Computed values

Calculations on an O atom (bonded to 2 In and 1 Ga; to 3 In and 1 Ga without the defect; 2.84 Å from the defect) at interstitial H (charge +1; as a hydroxyl; nearest metals In at 2.7 Å, In at 2.8 Å, In at 2.8 Å, In at 3.0 Å and In at 3.0 Å) in amorphous In-Ga oxide (In:Ga = 3:1) with DFT-r2SCAN (remark: such values missed their lab check; a learned potential made the glass; includes a lasting rearrangement of the glass) yield a ¹⁷O quadrupole coupling constant (C_Q) of 4.94 MHz and an EFG asymmetry parameter η of 0.30.
With r2SCAN+rVV10, we obtain for the reaction C2H3O2* + H2 → AcOH + H* at a full inhibitor layer of acetic acid (bound by AcOH + OH* → C2H3O2* + H2O; 4.5 per nm²) on hydroxylated m-ZrO$_{2}$($\bar{1}$11) surface (4.5 bridging OH/nm²) (cell footprint 1.33 nm²) (remark: this method missed its lab check on layers' densities and losses; an unconfirmed saddle) a transition-state energy relative to the adsorbed state of 1.16 eV and an apparent activation energy relative to the separated reactants of 0.94 eV.
With PBE0-D3(BJ)//ωB97X-D3(BJ), we obtain for dissociative electron capture by RuS yielding Ru⁻ + S in the gas phase (remark: not checked against measurements; an atom's spin-orbit lowering may be too small) a thermochemical threshold at 0 K of 3.23 eV.
With ωB97M-V/C-PCM//B3LYP-D4, we obtain for the aqueous cleavage of the Si-O bond of Si(OH)3-OSiF3 (a cluster model of SiO2) by OH⁻ (3 further explicit waters, etchant at 1 mol/L, an alternative to the lowest path found, associative path) (remark: this method missed its lab check) an overall free-energy barrier ΔG‡ (25 °C, largest climb from the reactants or any earlier minimum) of 57.0 kJ/mol.
With DFT-PBEsol, we obtain for F interstitial migration in 4H-SiC (path: the lowest for long-range travel within one plane, charge -1) (remark: a rival form or path lies close; not checked against measurements) a pressure derivative of the migration barrier, dE_m/dP of 4.6 Å^3, a dE_m/dε for in-plane biaxial strain, (001) plane (ε > 0 in tension) of 89 meV/%, a lowest (signed) strain coefficient of the migration energy among orientations, under uniaxial tension along [100] of 29 meV/% and an upper limit over orientations of the slope of hopping barrier versus tensile strain, uniaxial loading along [100] of 46 meV/%.
Calculations on (dimethylamino)dimethyl(3,3,3-trifluoropropyl)silane adsorbed on methylated amorphous SiO$_{2}$ with 2.8 × 10¹⁴ Si-CH$_{3}$/cm² and 1.4 × 10¹⁴ OH/cm² (SiOCH model) (cell footprint 1.45 nm²) with r2SCAN+rVV10 (remark: one patch of a glass that a learned potential made; the slab may have a lower form) yield a supercell dipole moment change due to adsorption, positive when the positive end points to the vacuum of 0.49 e Å, a ΔE$_{ZPE}$ of adsorption of 0.04 eV and an entropy change on adsorption (harmonic approximation, 250 °C, 1 bar) of -208 J/(mol K).
With r2SCAN-D4//ωB97X-D3(BJ), we obtain for the gas-phase ion-pair formation e⁻ + ZnEt → Zn⁺ + C2H5⁻ + e⁻ (remark: not checked against measurements) a thermochemical threshold at 0 K of 10.34 eV.
Calculations on an O atom (neighbours Ga at 1.87 Å (which has 4 O), Ga at 1.92 Å (4 O), In at 2.11 Å (5 O); 2.56 Å from the defect) at an O vacancy (charge +2; the missing O was bonded to 2 In and 2 Ga; nearest metals Ga at 2.2 Å, In at 2.3 Å, Ga at 2.3 Å, In at 2.7 Å and Zn at 3.0 Å) in glassy InGaZnO$_{4}$ with LAK ΔSCF on r2SCAN geometries (remark: not checked against measurements; a learned potential made the glass; includes a lasting rearrangement of the glass; without the cell's charged background, about 0.2 eV higher per unit of positive charge) yield an oxygen 1s core-level binding energy minus its mean value in the film without defects of 0.75 eV.